monoclinic B4 H1 N5 Sr1 [P2<sub>1</sub>/c] | r²SCAN | magnetization M 0.00 μB/atom
hexagonal calcium copper phosphide CaCuP [P6<sub>3</sub>/mmc], (11-24) slab | r²SCAN | surface energy per unit area 1.04 J/m2
monoclinic Al31 As16 Bi2 Sb15 [C2] | HSEsol | calculated SOC-corrected band gap 0.53 eV | crystal density 4.31 g/cm^3 | formation energy with respect to competing phases 59 meV per atom
cubic magnesium tantalum nitride MgTa<sub>2</sub>N<sub>4</sub> [Fd-3m] | r²SCAN | atomic volume 12.1 Å³ per atom
monoclinic Ho1 Mo2 O9 Sb1 [C2/c] | r²SCAN | shear modulus 31 GPa | Young's modulus (Y) 78 GPa
TiNb2O6 [P42/mnm] | r²SCAN | magnetization M 0.22 μB/atom
trigonal nickel molybdenum oxide NiMo<sub>2</sub>O<sub>7</sub> [P-3] | r2SCAN+U+rVV10 | bulk modulus B 67 GPa
Ga4Al12GeAs15 [R3m] | r²SCAN | calculated VBM–CBM gap 0.00 eV